Simulation summary

* ordered In0.5Al0.5P (P-4m2), As_P, under the most favourable growth conditions for the dopant, Δμ_As = -0.02 eV and Δμ_P = 0 eV relative to the elemental phases: r2SCAN with HSE06 band edges (remark: the defect may not keep this charge in a larger cell; not checked against measurements) defect formation energy at the valence band maximum (q = +1) 0.57 eV